Calculated properties

| compound | space group | case | functional | remark | result |
|---|---|---|---|---|---|
| OH-terminated α-cristobalite SiO2(101) with 4.9 single Si-OH groups per nm² | - | band of the O-H stretch of weakly hydrogen-bonded OH bonded to Si (the 2nd highest in wavenumber of 3 such; one mode per cell) at the reacting site after the step Hf-O-H* + ZrCl4 → Hf-O-ZrCl3* + HCl (earlier: HfCl4 binds at O-H and loses Cl as HCl, then H2O replaces the grafted group's Cl with OH, releasing HCl (three times)), computational cell 1.6 nm² in area | r2SCAN+rVV10 | not checked against measurements; the product may have lower forms | per-cell infrared absorption intensity for light polarized normal to the surface 160 km/mol |
| baddeleyite-type HfO2 | - | Ti_Hf–Mg_Hf pair, charge -1, spin 1/2, about C1 symmetry, nucleus: Hf with 7 O at 2.03 to 2.23 Å, 2.17 Å from the atom with the most spin | DFT-HSE06 | this charge is never the stable one | Voronoi spin population of the atom -0.011 electrons; integrated s spin density inside the atomic PAW sphere -0.001 electrons; atomic p spin population ρ_p (PAW sphere) -0.001 electrons; d contribution to the site's PAW-sphere spin magnetisation -0.011 electrons |
| lone Bi adatom on the H-terminated diamond(111) surface, one H per top-layer C atom | - | - | DFT-PBEsol | the same calculation in r2SCAN+rVV10 missed its lab check on metal adatoms | adsorption energy relative to the free atom (negative = bound) -0.097 eV |
| F diffusion along the coincidence interface of W(001) with TiN(001) | - | domain-matched at 8:9 surface unit cells, 45° twist, TiN carrying strains of -0.2% and -0.2% | DFT-r2SCAN | this method missed its lab check; an idealized interface | ΔE_sub of F relative to the most stable F state there 0.04 eV; excess energy of the F_W–V_W defect complex over the most favorable F state there 0.61 eV; E(F_i) − E(most stable F state there) 0.00 eV |
| diamond cubic Si | #227 | Ca_i defect, charge 0, spin 1, about C3v symmetry, nucleus: Si with 4 Si at 2.34 to 2.49 Å and 1 Ca at 2.82 Å, 2.82 Å from the atom with the most spin, mean of 3 alike | PBEsol on HSE06 geometries | probably depends on the cell's size; the isotropic part lacks core polarization | ²⁹Si isotropic hyperfine coupling constant 1.48 MHz; ²⁹Si dipolar hyperfine coupling T (A∥ = a_iso + 2T) -0.73 MHz |
| interfacial Nb in the Ir(111)/Ti-TiN(111) coincidence interface (Ti-terminated TiN) | - | 1 solute per 1.02 nm², 16:13 surface unit cell match, twist angle 13.9°, TiN strain 0.8% and 0.8% | RPBE | not checked against measurements; an idealized interface, with no sites tried inside the TiN | E_seg at the most favorable segregation site, relative to a substitutional site in bulk Ir (negative if bound) 0.15 eV |
| clean Cu(111) | - | I atom (bonded to C, and to 3 Cu of the surface) of intact adsorbed CF3I, surface coverage 1.14 nm⁻² | PBEsol ΔSCF on r2SCAN+rVV10 geometries | not checked against measurements | I 3d5/2 binding energy shift relative to I bonded to C in gas-phase CF3I (work function of the adsorbate-free surface added) -2.48 eV |
| amorphous indium gallium zinc oxide with an atomic ratio of In:Ga:Zn = 1:2:1 | - | O atom (neighbours Ga at 1.81 Å (which has 4 O), Zn at 1.98 Å (4 O), In at 2.06 Å (5 O)), non-defective cell, melt-quench realization 5, spectrum broadened by 1 eV, photon energies calibrated using the experimental ZnO peak | r2SCAN with half a core hole | not checked against measurements; a learned potential made the glass | O K-edge σ_abs at peak 1 of 2 0.78 Mb; X-ray absorption cross-section σ at the 2nd of 2 O K-edge peaks 1.22 Mb |
| Sb substituting for one Al atom in the outermost atomic layer of Al-terminated NiAl(100) | - | - | RPBE on rescaled rev-vdW-DF2 geometries | the same calculation in rev-vdW-DF2 missed its lab check on pure metals; run without spin, though it may be magnetic; metastable, as the impurity lies lower away from the site | segregation energy relative to the equivalent site 5.7 Å below the surface (negative if this site is favored) -2.40 eV |
| GaAl7N8 | Cm | Pt on Ga's site, an ordered alloy | DFT-r2SCAN | the spin is unsure | number of unpaired electrons (q = -3) 0.0; on-site magnetic moment of Pt in the +2 charge state, integrated over the PAW sphere 0.42 μB; on-site magnetic moment of Pt in the +1 charge state, integrated over the PAW sphere 0.86 μB; on-site magnetic moment of Pt in the 0 charge state, integrated over the PAW sphere 1.39 μB; on-site magnetic moment of Pt in the -1 charge state, integrated over the PAW sphere 0.99 μB; on-site magnetic moment of Pt in the -2 charge state, integrated over the PAW sphere 0.54 μB |
| LiAl | Fd-3m | interstitial C next to a vacancy of Li, in a hole beside the vacant site | LAK + defect scattering theory | not checked against measurements; may depend on the cell's size | residual resistivity per atomic percent in the dilute limit 301 μΩ cm per at.% |
| tungstenite (WS2) | #194 | Nb_W–N_S pair, 2H polytype, at the measured lattice, charge 0, Cs symmetry, local vibrational mode: the 3rd highest of 5 | DFT-r2SCAN | - | ν_harm 591 cm-1; harmonic vibrational frequency with the defect's ¹⁴N replaced by ¹⁵N 572 cm-1 |
| Si-O hydrolysis of SiF3-OZr(OH)3(aq) by H2O (Zr silicate cluster) | - | associative pathway in pure water, 3 extra explicit H2O | ωB97M-V/C-PCM//B3LYP-D4 | this method missed its lab check; in ωB97M-V/SMD it lies below a neighboring minimum, so is no barrier from that side; includes the metal's uptake of water; the metal may hold too few waters; forms with a further bridge, which can be much lower, were left out | ΔG(isolated reactants → H-transfer TS4) at 25 °C -40.8 kJ/mol |
| ordered Hf0.5Zr0.5O2 | #7 | La_Hf–Ga_Hf pair, polar orthorhombic, layer-by-layer Hf/Zr ordering on (001), defect charge -2 | DFT-r2SCAN | such values missed their lab check | initial-state O 1s BE shift vs. pristine bulk (one atom, 3.4 Å from defect center) -0.49 eV; initial-state O 1s BE shift vs. pristine bulk (one atom, 3.5 Å from defect center) -1.02 eV; initial-state O 1s BE shift vs. pristine bulk (one atom, 3.6 Å from defect center) -0.06 eV; initial-state O 1s BE shift vs. pristine bulk (one atom, 3.8 Å from defect center) -0.18 eV; initial-state O 1s BE shift vs. pristine bulk (one atom, 4.0 Å from defect center) -0.46 eV; O 1s binding energy shift from the defect-free crystal in the initial-state approximation, for one atom 4.1 Å from the defect centre (lower value of 2 site types at this distance) -0.54 eV |
| anatase TiO2(001) hydroxylated to 4.7 terminal OH groups/nm² | - | C atom (in C2H7O3Ti; bonded to 3 H and O; one of 2 alike) of the adsorbed product of the step O-Ti(OMe)3* + H2O → O-Ti(OH)(OMe)2* + MeOH (earlier: Ti(OMe)4 monomer binds at O-H and loses OMe as MeOH), surface coverage 0.78 nm⁻² | r2SCAN+rVV10 | the real surface's full reconstruction is left out; the product may have lower forms | carbon–hydrogen bond length 1.09 Å; carbon–oxygen bond length 1.41 Å; vertical distance above the highest heavy atom of the adsorbate-free surface 2.7 Å |
| zinc-blende SiGe | F-43m | B on Si's site next to a vacancy of Si, an ordered alloy, net spin 1 μB at charge 0 and 2 μB at charge -1 | DFT-HSE06 | the spin is unsure; such values missed their lab check | relaxation energy in charge state 0, from the equilibrium geometry of charge state -1 0.11 eV; dimensionless Huang–Rhys coupling constant S for the defect relaxing in charge state 0 from its charge -1 geometry 11; effective harmonic phonon energy of the q = 0 potential energy curve in the 0/-1 configuration coordinate diagram 10 meV; relaxation energy in charge state -1, from the equilibrium geometry of charge state 0 0.14 eV; dimensionless Huang–Rhys coupling constant S for the defect relaxing in charge state -1 from its charge 0 geometry 13; effective harmonic phonon energy of the q = -1 potential energy curve in the 0/-1 configuration coordinate diagram 11 meV |